Computed values

| Compound | Symmetry | Theory | Surface formation energy [J m⁻²] |
|---|---|---|---|
| GdNi₃ (0001) surface | R3̄m, No. 166 | r2SCAN | 1.55 |
| Mg₃GaN (221) surface | Pm3̄m, No. 221 | r2SCAN | 1.11 |
| CoNi (022̄1) surface | R3̄m, No. 166 | r2SCAN | 2.51 |
| Co₅SiB₂ (213) surface | I4/mcm, No. 140 | r2SCAN | 2.37 |